[DD-r2SCANH] rhombohedral HfTiNi2Si2 [R3m], (0001)-plane biaxial strain: -0.5%: calculated Eg = 1.00 eV
[TM] Au3Cu [Pm-3m]: calculated Eg = 0.00 eV [lab value: band gap 0 eV (ordered L1_2, metallic, no gap)]